Computed values

In5PSb4 (I-4, No. 82) was studied in PBEsol, where its lowest zone-center optical phonon frequency (negative if imaginary) equals 47.43 1/cm, its κl,avg (300 K) equals 8.502 W/mK, its basal-plane (⊥ c) lattice thermal conductivity at T = 300 K equals 8.570 W/mK, its c-axis phonon thermal conductivity κph at T = 300 K equals 8.367 W/mK and its κl,avg (300 K, no isotope scattering) equals 8.529 W/mK.